DFT results

Cs3ScF6 (space group P4/mnc) by r²SCAN+rVV10 => crystal density 4.33 g/cm³, decomposition energy ΔE_d (compound minus competing phases) -7 meV atom⁻¹, cohesive energy 4.76 eV atom⁻¹
D0a TiCu3 by r²SCAN => crystal density 7.86 g/cm³, decomposition energy ΔE_d (compound minus competing phases) 7 meV atom⁻¹, cohesive energy 4.19 eV atom⁻¹, D(E_F) 0.64 per eV per atom
orthorhombic Ni3Sb by r²SCAN => crystal density 9.87 g/cm³, cohesive energy 4.23 eV atom⁻¹, D(E_F) 0.697 per eV per atom
Ti4SiC2 (space group P63/mmc) by r²SCAN => crystal density 4.43 g/cm³, D(E_F) 0.488 per eV per atom